{"compound": "GaIn3Se4", "space_group": "P3m1", "system": "+2.4% [1-100] uniaxial strain", "method": "PBE+D3(BJ)", "average lateral strain [%]": -0.584}
{"compound": "Hf2TiC2N", "space_group": "I4mm", "system": "-1.5% [110] uniaxial strain", "method": "PBEsol", "average lateral strain [%]": 0.255}
{"compound": "TiSnPb2O6", "space_group": "P4mm", "system": "-1.2% [110] uniaxial strain", "method": "PBE", "average lateral strain [%]": 0.779}
{"compound": "Au2CuSn3", "space_group": "P-3m1", "system": "+2% uniaxial strain along [1-100]", "method": "PBEsol", "average lateral strain [%]": -0.750}
{"compound": "KIr4O8", "space_group": "I4/m", "system": "-1% uniaxial strain along [001]", "method": "PBE", "average lateral strain [%]": 0.347}
{"compound": "rutile GeO2", "space_group": "P4_2/mnm", "system": "-1.5% [001] uniaxial strain", "method": "PBEsol", "average lateral strain [%]": 0.548}
{"compound": "VSn2S6", "space_group": "P-3m1", "system": "+3% uniaxial strain along [0001]", "method": "rev-vdW-DF2", "average lateral strain [%]": -0.247}
{"compound": "W7VN8", "space_group": "P3m1", "system": "-0.75% [0001] uniaxial strain", "method": "PBEsol", "average lateral strain [%]": 0.231}
{"compound": "TiZrS3Se", "space_group": "P3m1", "system": "-1% [11-20] uniaxial strain", "method": "r2SCAN+D3(BJ)", "average lateral strain [%]": 0.193}
{"compound": "wurtzite AlN", "space_group": "P63mc", "system": "+2% uniaxial strain along [11-20]", "method": "PBE", "average lateral strain [%]": -0.499}
{"compound": "SnGeSi4", "space_group": "P3m1", "system": "-1.5% [1-100] uniaxial strain", "method": "PBE", "average lateral strain [%]": 0.332}
{"compound": "SnSi5C6", "space_group": "P3m1", "system": "-1.5% [0001] uniaxial strain", "method": "PBEsol", "average lateral strain [%]": 0.191}
{"compound": "V2ScK2CsO8", "space_group": "P-3m1", "system": "-1% [11-20] uniaxial strain", "method": "PBE", "average lateral strain [%]": 0.276}
{"compound": "Ga5P3As2", "space_group": "R3m", "system": "+1% uniaxial strain along [0001]", "method": "PBEsol", "average lateral strain [%]": -0.180}
{"compound": "Zn2CdMg2O5", "space_group": "R3m", "system": "+3% [0001] uniaxial strain", "method": "r²SCAN", "average lateral strain [%]": -0.847}
{"compound": "h-BN", "space_group": "P63/mmc", "system": "+3% uniaxial strain along [1-100]", "method": "rev-vdW-DF2", "average lateral strain [%]": -0.204}
{"compound": "Ge2Sc2Te5", "space_group": "P-3m1", "system": "+1.5% [0001] uniaxial strain", "method": "rev-vdW-DF2", "average lateral strain [%]": -0.257}
{"compound": "NiSe", "space_group": "P42/mmc", "system": "-1.5% uniaxial strain along [001]", "method": "r²SCAN", "average lateral strain [%]": 0.674}
{"compound": "Zn2CdMgS4", "space_group": "P3m1", "system": "-3% [0001] uniaxial strain", "method": "PBE", "average lateral strain [%]": 0.877}
{"compound": "Ti6GaBSb", "space_group": "P-6", "system": "+1% uniaxial strain along [0001]", "method": "PBE", "average lateral strain [%]": -0.262}
{"compound": "tetragonal ZrSrO3", "system": "-0.8% [001] uniaxial strain", "method": "PBE", "average lateral strain [%]": 0.226}
{"compound": "HfOsSi", "space_group": "P-62m", "system": "+1.2% uniaxial strain along [11-20]", "method": "r²SCAN", "average lateral strain [%]": -0.345}
{"compound": "Al6Zr3Hf3C10", "space_group": "P-3m1", "system": "-1% [0001] uniaxial strain", "method": "PBEsol", "average lateral strain [%]": 0.185}
{"compound": "NiCoO4", "space_group": "R-3m", "system": "-3% [11-20] uniaxial strain", "method": "PBE+D3(BJ)", "average lateral strain [%]": 0.836}
{"compound": "Sn2CdMgO6", "space_group": "R3", "system": "+3% [0001] uniaxial strain", "method": "r²SCAN", "average lateral strain [%]": -0.577}
{"compound": "Au4VO4", "space_group": "I-42m", "system": "+1% uniaxial strain along [001]", "method": "PBEsol", "average lateral strain [%]": -0.386}
{"compound": "Zn3MgS2Se2", "space_group": "P3m1", "system": "-1.5% [0001] uniaxial strain", "method": "PBE", "average lateral strain [%]": 0.394}
{"compound": "ZnMgO2", "space_group": "P3m1", "system": "-0.8% [0001] uniaxial strain", "method": "PBE", "average lateral strain [%]": 0.248}
{"compound": "Zr2CaSrO6", "space_group": "I-42m", "system": "-1% [001] uniaxial strain", "method": "PBEsol", "average lateral strain [%]": 0.286}
{"compound": "NiFe7", "space_group": "P-6m2", "system": "-3% [0001] uniaxial strain", "method": "PBEsol", "average lateral strain [%]": 0.565}
{"compound": "V2Hf3Se8Te2", "space_group": "P3m1", "system": "-0.75% [1-100] uniaxial strain", "method": "PBE+D3(BJ)", "average lateral strain [%]": 0.188}
{"compound": "Cd4SnSiO8", "space_group": "I-4", "system": "+0.75% uniaxial strain along [001]", "method": "PBEsol", "average lateral strain [%]": -0.294}